a search for hops corrected in HSE06 (with a learned potential, which alone relaxed some or all structures) predicts that AgBiS2 (C2/c) (ion: Ag, by: vacancy, directions: 1) has an Em(V_Ag) along the lowest-barrier path (HSE06) of 0.31 eV.